HISS predicts that the (010) surface plane of Ba3IrO6 (C2/m) (d_slab = 9.0 Å) (remark: not the ground state; doubtful: the cells may differ in a second way, such as a distortion that only some of them made, so their differences needn't come from the stated change) has an ionization potential of 5.7 eV.